Calculated properties

HSE06 ΔSCF on r2SCAN+rVV10 geometries gives a surface In atom (bonded to 5 O, and to N of the adsorbate; 1.6 Å below the adsorbate-free surface's top heavy atom) beside the adsorbed product of the step O-H* + SiH(NMe2)3 → O-SiH(NMe2)2* + HNMe2 on bixbyite-phase In2O3(111) after hydroxylation, with 3.4 OH/nm² in bridging positions (coverage 0.56 × 10¹⁴ cm⁻²) (remark: its lab check passed, but had no case like this; its calibration, in a metal, may not carry over; the product may have lower forms) a core-level In 3d5/2 binding energy (from the vacuum level of the adsorbate-free surface, calibrated to one measured line) of 448.53 eV.